DFT results

Calculations on Ba3B2N4 in P212121 with r²SCAN with the gap of HSE06, with independent particles yield a highest principal refractive index at 450 nm of 2.33.
With r²SCAN with the gap of HSE06, with independent particles, we obtain for RaYInO4 in Pca21 a highest principal refractive index at 450 nm of 2.09.
Calculations on Sn3(PO4)F3 in R3 with r²SCAN with the gap of HSE06, with independent particles yield a highest principal refractive index at 450 nm of 1.89.
With r²SCAN with the gap of HSE06, with independent particles, we obtain for Sr5Nb4O15 in P-3c1 a highest principal refractive index at 450 nm of 2.22.